Calculated properties

| Formula | Case | Theory | Remark | Result |
|---|---|---|---|---|
| hydrogenated a-SiCN containing 21 atom % H (Si₄₆N₃₂C₂₆H₂₈ supercell) | reaction Si-H + H2 → Si-H + H2 of one molecule with one Si-H bond, one typical site, r(Si–H) = 1.46 Å, CN of attacked Si = 1 H + 3 N, CN of leaving H = 1 Si | PBE0-D3(BJ) on r2SCAN+rVV10 geometries | the same calculation in r2SCAN+rVV10 missed its lab check on reaction energies; the glass is a bond-switching model; this glass's gap and easiest reactions may be those of defects; an exchange, so it measures only a rearrangement of the glass | reaction energy (from the free gas and the empty glass, with the by-product removed to the gas, negative if favourable) 0.00 eV |
| the reaction CH2CHCH2* → CH2CHCH* + H* on N/Ti-terminated TiN(100) | - | RPBE//rev-vdW-DF2 | not checked against measurements | reaction energy (each species adsorbed separately) 1.57 eV |
| reaction ScCl3* + Si* → ScCl2* + SiCl* on Sc/Si-terminated ScSi(010) (axes c < a < b) | - | RPBE//rev-vdW-DF2 | this method puts whole depositions too far uphill; a bond is so stretched that an adsorbate may be little more than its pieces | reaction energy (each species adsorbed separately) 1.83 eV |
| reaction cyclo[CH(SiH₃)CHCHCHCH]* → cyclo[CH(SiH₂)CHCHCHCH]* + H* on Mo/Si-terminated tetragonal MoSi₂(110) | - | r2SCAN+rVV10//rev-vdW-DF2 | not checked against measurements | reaction energy (each species adsorbed separately) -0.06 eV |
| reaction Ni(tmeda)Cl2* + Al(CH3)2* → Ni(tmeda)Cl* + Al(CH3)2Cl* on Ni(111) | tmeda: tetramethylethylenediamine | RPBE//rev-vdW-DF2 | this method puts whole depositions too far uphill; a bond is so stretched that an adsorbate may be little more than its pieces; a pose with a barely broken bond is lower | reaction energy (each species adsorbed separately) -0.72 eV |
| dissociation of adsorbed CH₂OH into adsorbed CHOH and H on Rh(100) | - | RPBE//rev-vdW-DF2 | not checked against measurements | reaction energy (each species adsorbed separately) -0.35 eV |
| the reaction cyclo[C(CH3)(SiH)CHCHCHCH]* → (MeCp)* + SiH* on Si-terminated HfSi(210) (axes b < c < a) | - | rev-vdW-DF2 | not checked against measurements | reaction energy (each species adsorbed separately) -0.59 eV |
| (101) face of α-cristobalite (SiO₂) bearing 4.9 single silanols (≡Si–OH) per square nanometre | reaction Ge-O-H* + ZnEt2 → Ge-O-ZnEt* + C2H6 (next cycle's ligand exchange; following O-H* + GeCl4 → O-GeCl3* + HCl and then O-GeCl3* + H2O → O-GeCl2(OH)* + HCl and then O-GeCl2(OH)* + H2O → O-GeCl(OH)2* + HCl and then O-GeCl(OH)2* + H2O → O-Ge(OH)3* + HCl; the grafted Ge is bonded to one O of the surface), calculated in a cell of 1.63 square nanometers | HSE06-D3(BJ)//r2SCAN+rVV10 with a ωB97M-V cluster correction | not checked against measurements; other bonds change too | reaction energy (from the separated reactants to the separated products) -1.55 eV; reaction energy (from the separated reactants to the adsorbed products, before desorption) -1.87 eV; desorption energy of the gaseous product 0.32 eV |